Computed values

C interstitial at SiO2/4H-SiC interfaces on the two polar faces, 0.6 Å into the amorphous SiO2 from interface 2, the C face, (000-1), of 4H-SiC against SiO2, bonded to 1 C + 2 O at charge +2, bonded to 1 C + 1 H + 1 O + 1 Si at charge -2 / r2SCAN (remark: one site in one model; one charge is only metastable; includes a wider rearrangement of the stack; the same calculation in HSE06 missed its lab check) / (+1/0) charge transition level above the VBM of 4H-SiC -0.02 eV / (0/-1) charge transition level above the VBM of 4H-SiC 3.07 eV